α-cristobalite SiO2(101) surface with 4.9 single silanol groups per nm², band of the umbrella of CH3 bonded to Si (2 modes per cell) at the reacting site after the step O-H* + SiMe3(NC4H8) → O-SiMe2(NC4H8)* + CH4, cell area 1.6 nm² by rev-vdW-DF2 (remark: not checked against measurements; the product may have lower forms) => infrared intensity (per cell, field normal to the surface) 19 km/mol
wurtzite zinc monoxide [P63mc], Na-on-Zn substitution neighboring an O monovacancy (NaZn–VO), charge 0, spin 1/2, about Cs symmetry, nucleus: O with 4 Zn at 1.93 to 2.01 Å, 3.24 Å from the atom with the most spin, mean of 2 alike by r2SCAN on HSE06 geometries (remark: this charge is never the stable one) => quadrupole coupling eQVzz/h of ¹⁷O -0.74 MHz, net spin on the atom (in its Voronoi cell) 0.031 electrons
aqueous SiF3-CH2Si(OH)3 + H2O reaction (Si–C cleavage, cluster model of SiC or SiCO), in pure water, 3 extra waters treated explicitly, associative pathway other than the most favorable one found by LC-ωPBE-D3(BJ)/SMD//B3LYP-D4 (remark: this method missed its lab check) => Gibbs energy barrier at 25 °C (largest rise from the reactants or any minimum reached first) 162.2 kJ/mol
monoclinic hafnium(IV) oxide, Ca-on-Hf substitution neighboring a F interstitial (Ca_Hf–F_i), M_tot = 1 μ_B at q = -2, M_tot = 0 μ_B at q = -3, metastable state at q = -2 by HSE (remark: one charge is never the lowest (negative U); the host also self-traps holes; such energies were too low in their lab check) => vertical photoionization energy (hole release from charge -2) 3.59 eV
Hf0.5Zr0.5O2:Lu (6.25 cat%) in the monoclinic P21/c phase with compensating V_O on 1.56% of sites, polar-phase (111) in-plane lattice, ε∥ = +2%, this phase in its lowest-energy epitaxial orientation, single quasirandom Hf15Zr15Lu2O63 supercell by r2SCAN+rVV10 (remark: not checked against measurements) => energy relative to the polar Pca21 film -6.0 meV per formula unit
clean SrO-terminated (001) surface of tetragonal SrTiO3, etch step CF4(g) → CF3 (on 1 O and 1 Sr) + F (on 4 Sr and 1 Ti), with the surface's Ti-O, Sr-O and Sr-O parted (CF4 breaking its C-F bond), 1.21 nm² surface cell by rev-vdW-DF2//r2SCAN+rVV10 (remark: not checked against measurements) => adsorption energy before reaction (negative if bound) -0.21 eV, reaction energy (from the separated reactants to the product) -3.17 eV
β-Ga2O3 (space group C2/m) doped with 6.3×10²⁰ cm⁻³ Y substituting for 1.67% of the Ga, neutral dopants periodically arranged on sites with 6-fold oxygen coordination, undoped lattice constants from r2SCAN, SOC omitted by LAK on r2SCAN geometries (remark: not checked against measurements) => dopant scattering potential for electrons (rms matrix element times cell volume, between states 0.56 Å⁻¹ apart and 0.92 eV from the band edge) 27 eV Å³
gaseous SeMe(tBu), name: (tert-butyl)(methyl)selenium by PBE0-D3(BJ)//ωB97X-D3(BJ) (remark: not checked against measurements) => adiabatic ionization energy 7.82 eV
α-Al2O3(0001) slab with O exchanged for 2 F at a density of 10.2 per nm², starting from the clean surface, recoil ejection of AlF from the surface, 19.17 eV recoil along the outward surface normal applied to AlF as a unit, bridging ligands included, 1 Al-O, 3 Al-F and 1 F-Al surface bonds, Al 2.74 Å beneath the topmost atom, 1.37 nm² supercell, T = 0 K, single MD trajectory, fragment taken as the kicked atoms with any ligands carried along, less any that detached by r2SCAN molecular dynamics => kinetic energy of the departing fragment along the normal (at 72.32 fs) 0.83 eV, kinetic energy of the departing fragment along the normal (at 113.93 fs) 0.81 eV, kinetic energy of the departing fragment along the normal (at 163.69 fs) 0.22 eV, kinetic energy of the departing fragment along the normal (at 218.76 fs) 0.08 eV, kinetic energy of the departing fragment along the normal (at 293.63 fs) 0.12 eV
interstitial O near the interface of amorphous HfO2 on amorphous In3GaZn2O8, 5.4 Å into the amorphous In3GaZn2O8 from interface 2, bonded to 2 O at charge +2, bonded to 2 In + 1 Zn at charge -2 by TASK (remark: one site in one model; a metastable level in HSE06; the glass itself may hold the carrier; includes a wider rearrangement of the stack; the defect moves or rebonds away from this site; not converged with the cell's size; its depth differs with its charge; the same calculation in HSE06 missed its lab check) => transition level above valence band of amorphous In3GaZn2O8 (0/-1) 0.29 eV, transition level above valence band of amorphous In3GaZn2O8 (-1/-2) 0.35 eV
ionization equilibrium [Sc(C2H6O7P2)(H2O)5]⁺ ⇌ H⁺ + [Sc(C2H5O7P2)(H2O)4] + H2O in aqueous media, ligand, in any protonation state: 1-hydroxyethane-1,1-diphosphonate by ωB97M-V/C-PCM//B3LYP-D4 with no outer waters and a literature proton hydration energy (remark: the same calculation in ωB97M-V/SMD missed its lab check) => pKa at 25 °C -0.8
beta-Si3N4 (0001) surface, 6.0 NH2/nm² + 6.0 NH/nm², reaction N-SiCl3* + NH2 → N-SiCl2(NH2)* + Cl (ligand's substitution by a radical; following N-H* + SiCl4 → N-SiCl3* + HCl; the grafted Si is bonded to one NH of the surface), 1.50 nm² surface cell by r2SCAN+rVV10 (remark: not checked against measurements) => activation barrier (from the start of the path) 0.35 eV, transition-state energy (relative to the separated reactants) 0.01 eV, reverse barrier (from the adsorbed products) 1.26 eV, overall barrier (largest rise from any state to a later one, desorption included) 1.41 eV